Calculated properties

HSE06 hybrid DFT gives an Ag_Hf center in monoclinic HfO2 (P2_1/c, #14) (net spin 0 μB at charge -1 and 1 μB at charge -2) (remark: the host also self-traps holes; such values missed their lab check) a 0 K emission peak width (FWHM) for capture of a VBM hole by the -2 charge state of 0.48 eV.